When P at the Te position complexed with Ag at the Cd position (P_Te–Ag_Cd) in sphalerite-type cadmium telluride (trigonal C_3v center, charge q = -1) is calculated with r2SCAN, the bond length r(P–Ag) at the defect centre (64-site cell, one-point Brillouin-zone sampling) is 2.506 Å and the total spin moment m_spin is 1 μB.